1. amorphous In-Ga-Zn oxide (In:Ga:Zn = 2:1:1), In atom (with a share of the trapped electrons; neighbours O at 2.11, 2.20, 2.28 and 2.28 Å; nearest metal In at 2.91 Å; 2.24 Å from the defect) at an O vacancy (charge 0; the missing O was bonded to 4 In; nearest metals In at 1.9 Å, In at 2.2 Å, In at 2.6 Å, In at 2.7 Å and Zn at 3.2 Å): HSE06 ΔSCF on r²SCAN geometries (remark: not checked against measurements; a learned potential made the glass) In 3d binding energy relative to the average for indium in the defect-free film -0.68 eV
2. amorphous In-Ga-Zn oxide (In:Ga:Zn = 4:2:3), In atom (neighbours O at 2.13, 2.14, 2.15, 2.24, 2.25 and 2.41 Å; nearest metal Ga at 3.04 Å), defect-free, quenched sample 6: LAK ΔSCF on r²SCAN geometries (remark: not checked against measurements; a learned potential made the glass) In 3d binding energy relative to the average for indium in the defect-free film 0.34 eV
3. amorphous In-Ga-Zn-O (In:Ga:Zn = 2:2:1), In atom (neighbours O at 2.17, 2.19, 2.22, 2.24, 2.24 and 2.25 Å; nearest metal Ga at 2.93 Å; 2.3 Å from the defect) at interstitial H (charge +1; as a hydroxyl; nearest metals In at 2.3 Å, Ga at 2.6 Å, In at 2.6 Å, In at 2.7 Å and Ga at 2.9 Å): r²SCAN ΔSCF (remark: not checked against measurements; a learned potential made the glass; without the cell's charged background, about 0.2 eV higher per unit of positive charge) In 3d binding energy relative to the average for indium in the defect-free film 0.40 eV
4. low-density amorphous InGaZnO4 (4.75 g/cm³), In atom (with a share of the trapped electrons; neighbours O at 2.15, 2.18 and 2.19 Å; nearest metal Ga at 2.77 Å; 1.6 Å from the defect) at an O vacancy (charge 0; the missing O was bonded to 1 In and 1 Ga; nearest metals In at 1.6 Å, Ga at 1.6 Å, In at 3.2 Å, Zn at 3.6 Å and Ga at 3.8 Å): LAK ΔSCF on r²SCAN geometries (remark: not checked against measurements; a learned potential made the glass) In 3d binding energy relative to the average for indium in the defect-free film 0.24 eV
5. amorphous In-Ga-O with In:Ga = 1:1, metal with a share of the trapped electrons at an O vacancy holding one H (charge -1; with two electrons trapped on metals): r²SCAN ΔSCF (remark: not checked against measurements; a learned potential made the glass; without the cell's charged background, about 0.2 eV higher per unit of positive charge; some sites may ionize in a larger cell; most sites are probably less stable than at charge +1) In 3d ⟨ΔE_b⟩ over the 4 sites with bonds to 4 O (zero at the mean In binding energy of the film without defects) -0.66 eV, In 3d ⟨ΔE_b⟩ over the 4 sites with bonds to 5 O (zero at the mean In binding energy of the film without defects) -0.50 eV
6. CuAu-I ordered In0.5Ga0.5As, antisite arsenic on the indium sublattice, In and Ga in alternate (001) planes (the real alloy is mostly random), charge +2, atom: In with 4 As at 2.61 to 2.68 Å, 4.2 Å from the defect: PBEsol ΔSCF on r²SCAN geometries (remark: such values missed their lab check, which had only other elements; one k-point can split like atoms by about 0.3 eV) In 3d core-level binding energy shift from the defect-free crystal 0.43 eV
7. amorphous In-Ga-Zn-O (In:Ga:Zn = 10:1:1), In atom (with a share of the trapped electrons; neighbours O at 2.15, 2.21, 2.24, 2.27 and 2.42 Å; nearest metal In at 3.20 Å; 1.81 Å from the defect) at an O vacancy (charge 0; the missing O was bonded to 3 In; nearest metals In at 1.8 Å, In at 1.8 Å, In at 3.0 Å, In at 3.2 Å and In at 3.5 Å): HSE06 ΔSCF on r²SCAN geometries (remark: not checked against measurements; a learned potential made the glass) In 3d binding energy relative to the average for indium in the defect-free film -0.27 eV
8. amorphous In-Ga-Zn-O (In:Ga:Zn = 1:2:1), In atom (with a share of the trapped electrons; neighbours O at 2.12, 2.15, 2.19 and 2.29 Å; nearest metal Ga at 2.53 Å; 1.76 Å from the defect) at an O vacancy holding one H (charge -1; as H on metal; the missing O was bonded to 1 In, 2 Ga and 1 Zn; nearest metals Ga at 1.6 Å, In at 1.8 Å, Ga at 2.1 Å, Zn at 2.6 Å and Zn at 3.6 Å): LAK ΔSCF on r²SCAN geometries (remark: not checked against measurements; a learned potential made the glass; metals trap two of the electrons, and in HSE06 such forms are almost never as stable as charge +1; without the cell's charged background, about 0.2 eV higher per unit of positive charge) In 3d binding energy relative to the average for indium in the defect-free film -0.89 eV
9. amorphous In-Zn-O with In:Zn = 5:1, metal with a share of the trapped electrons at an O vacancy (charge 0): LAK ΔSCF on r²SCAN geometries (remark: not checked against measurements; a learned potential made the glass; most sites may ionize in a larger cell; some sites aren't minima in HSE06; some sites include a lasting rearrangement of the glass) avg. ΔBE(In 3d) (10 In sites, vs. mean In BE of the defect-free film) -0.37 eV, In 3d BE shift vs. the defect-free film's In mean (lowest of 10 In sites) -0.74 eV, highest In 3d core-level shift among 10 In sites, relative to the mean In 3d binding energy of the defect-free film 0.31 eV, dispersion (1 s.d.) of indium 3d core-level shifts among the 10 such sites occupied by indium 0.33 eV, In 3d ⟨ΔE_b⟩ over the 3 sites with bonds to 3 O (zero at the mean In binding energy of the film without defects) -0.33 eV, In 3d ⟨ΔE_b⟩ over the 3 sites with bonds to 4 O (zero at the mean In binding energy of the film without defects) -0.29 eV
10. amorphous In-Ga-O with In:Ga = 1:2, In atom (with a share of the trapped electrons; neighbours O at 2.11, 2.14, 2.14 and 2.60 Å; nearest metal In at 2.75 Å; 3.91 Å from the defect) at an O vacancy holding one H (charge -1; as H on metal; the missing O was bonded to 4 Ga; nearest metals Ga at 1.7 Å, Ga at 2.0 Å, Ga at 2.2 Å, Ga at 2.2 Å and Ga at 3.3 Å): r²SCAN ΔSCF (remark: not checked against measurements; a learned potential made the glass; it may ionize in a larger cell; metals trap two of the electrons, and in HSE06 such forms are almost never as stable as charge +1; without the cell's charged background, about 0.2 eV higher per unit of positive charge) In 3d binding energy relative to the average for indium in the defect-free film -0.93 eV
11. amorphous In-Ga-Zn-O (In:Ga:Zn = 4:1:1), In atom (neighbours O at 2.07, 2.11, 2.13, 2.19 and 2.27 Å; nearest metal In at 3.13 Å; 3.12 Å from the defect) at interstitial H (charge +1; as a hydroxyl; nearest metals In at 2.7 Å, In at 2.8 Å, In at 2.9 Å, In at 3.0 Å and In at 3.1 Å): r²SCAN ΔSCF (remark: not checked against measurements; a learned potential made the glass; includes a lasting rearrangement of the glass; without the cell's charged background, about 0.2 eV higher per unit of positive charge) In 3d binding energy relative to the average for indium in the defect-free film -0.39 eV
12. bixbyite In2O3 (Ia-3), F on O's site next to N on O's site, charge 0, atom: In with 4 O at 2.11 to 2.26 Å, 1 N at 2.12 Å and 1 F at 2.53 Å, 2.1 Å from the defect: PBEsol ΔSCF on r²SCAN geometries (remark: such values missed their lab check, which had only other elements) In 3d core-level shift relative to the same site in the perfect crystal -0.11 eV, In 3d core-level binding energy shift relative to the average over In sites in the perfect crystal -0.10 eV
13. amorphous In-Ga-Zn-O (In:Ga:Zn = 1:3:2), In atom (neighbours O at 2.09, 2.17, 2.21 and 2.30 Å; H at 1.80 Å; nearest metal Zn at 3.01 Å; 1.8 Å from the defect) at interstitial H (charge -1; as H on metal; nearest metals In at 1.8 Å, Zn at 2.2 Å, Zn at 2.9 Å, Zn at 2.9 Å and Ga at 3.1 Å): HSE06 ΔSCF on r²SCAN geometries (remark: not checked against measurements; a learned potential made the glass; usually not the lowest form at this charge; includes a lasting rearrangement of the glass; without the cell's charged background, about 0.2 eV higher per unit of positive charge) In 3d binding energy relative to the average for indium in the defect-free film 0.22 eV
14. a-SiO2/a-InGaZnO4 stack, In atom (bonded to 4 O at 1.95 to 2.19 Å; 3.0 Å from the defect's centre; 0.4 Å into the amorphous SiO2 from the interface) at an O vacancy with added F (charge +1; 1.3 Å into the amorphous InGaZnO4 from the interface) in a stack: r²SCAN ΔSCF on HSE06 geometries (remark: atoms' shifts narrowly missed their lab check; one small model of the interface; includes a wider rearrangement of the stack) In 3d binding energy shift with respect to the same atom without the defect 0.88 eV
15. amorphous In-Zn-O with In:Zn = 1:1, metal with a share of the trapped electrons at an O vacancy (charge 0): HSE06 ΔSCF on r²SCAN geometries (remark: not checked against measurements; a learned potential made the glass; some sites may ionize in a larger cell; some sites aren't minima in HSE06; some sites include a lasting rearrangement of the glass) avg. ΔBE(In 3d) (15 In sites, vs. mean In BE of the defect-free film) -0.22 eV, In 3d BE shift vs. the defect-free film's In mean (lowest of 15 In sites) -0.78 eV, highest In 3d core-level shift among 15 In sites, relative to the mean In 3d binding energy of the defect-free film 0.19 eV, dispersion (1 s.d.) of indium 3d core-level shifts among the 15 such sites occupied by indium 0.23 eV, In 3d ⟨ΔE_b⟩ over the 5 sites with bonds to 3 O (zero at the mean In binding energy of the film without defects) -0.17 eV, In 3d ⟨ΔE_b⟩ over the 6 sites with bonds to 4 O (zero at the mean In binding energy of the film without defects) -0.23 eV
16. amorphous In-Ga-Zn oxide (In:Ga:Zn = 2:1:2), nearest metal to an H on metal at an O vacancy holding two H (charge 0): LAK ΔSCF on r²SCAN geometries (remark: not checked against measurements; a learned potential made the glass; some sites include a lasting rearrangement of the glass) avg. ΔBE(In 3d) (4 In sites, vs. mean In BE of the defect-free film) -0.17 eV, In 3d BE shift vs. the defect-free film's In mean (lowest of 4 In sites) -0.39 eV, highest In 3d core-level shift among 4 In sites, relative to the mean In 3d binding energy of the defect-free film -0.06 eV, dispersion (1 s.d.) of indium 3d core-level shifts among the 4 such sites occupied by indium 0.15 eV
17. a-Al2O3/a-InGaZnO4 stack, In atom (bonded to 6 O at 2.07 to 2.36 Å; 2.8 Å from the defect's centre; 0.5 Å into the amorphous Al2O3 from the interface) at an O vacancy with added N (charge +3; spin moment 2 μB; 2.2 Å into the amorphous Al2O3 from the interface) in a stack: HSE06 ΔSCF (remark: atoms' shifts narrowly missed their lab check; one small model of the interface; the mean of any spin-split line; includes a wider rearrangement of the stack; atoms move off their sites) In 3d binding energy shift with respect to the same atom without the defect 1.24 eV
18. amorphous In-Ga-Zn-O (In:Ga:Zn = 5:1:6), In atom (neighbours O at 2.09, 2.18, 2.24, 2.26 and 2.33 Å; H at 1.87 Å; nearest metal In at 3.06 Å; 1.87 Å from the defect) at an O vacancy holding two H (charge 0; as two H on metals; the missing O was bonded to 3 In; nearest metals In at 2.0 Å, In at 2.4 Å, In at 2.5 Å, In at 2.6 Å and In at 3.1 Å): LAK ΔSCF on r²SCAN geometries (remark: not checked against measurements; a learned potential made the glass; includes a lasting rearrangement of the glass) In 3d binding energy relative to the average for indium in the defect-free film 0.09 eV
19. amorphous In-Zn oxide (In:Zn = 2:1), In atom (neighbours O at 2.07, 2.07, 2.11, 2.16 and 2.36 Å; nearest metal Zn at 3.11 Å; 2.34 Å from the defect) at an O vacancy (charge +2; the missing O was bonded to 4 In; nearest metals In at 2.0 Å, In at 2.1 Å, In at 2.3 Å, In at 2.6 Å and In at 3.4 Å): LAK ΔSCF on r²SCAN geometries (remark: not checked against measurements; a learned potential made the glass; without the cell's charged background, about 0.2 eV higher per unit of positive charge) In 3d binding energy relative to the average for indium in the defect-free film 0.15 eV
20. amorphous In-Ga-O with In:Ga = 3:1, In atom (with a share of the trapped electrons; neighbours O at 2.08, 2.10, 2.19, 2.27 and 2.38 Å; nearest metal In at 3.05 Å; 5.49 Å from the defect) at interstitial H (charge -1; as a hydroxyl; nearest metals In at 2.6 Å, Ga at 2.6 Å, In at 2.8 Å, In at 2.8 Å and In at 3.1 Å): r²SCAN ΔSCF (remark: not checked against measurements; a learned potential made the glass; it may ionize in a larger cell; metals trap two of the electrons, and in HSE06 such forms are almost never as stable as charge +1; includes a lasting rearrangement of the glass; without the cell's charged background, about 0.2 eV higher per unit of positive charge) In 3d binding energy relative to the average for indium in the defect-free film -0.80 eV